Computed values

Task: estimate the RPBE on rescaled r2SCAN geometries result for a free-standing 1.12 nm thick (101) film of CuAl2 (space group I4/mcm) (18 atomic layers, both faces Al-terminated and cut 0.34 Å above the next Cu layer, with 4.3 H atoms/nm² adsorbed in an ordered layer on the top face) (remark: not checked against measurements; for the clean film: partly reconstructed from the ideal cut).
Answer: hydrogen adsorption energy ΔE_ads per adatom (referenced to ½ H2, negative if favorable, without zero-point correction) -0.19 eV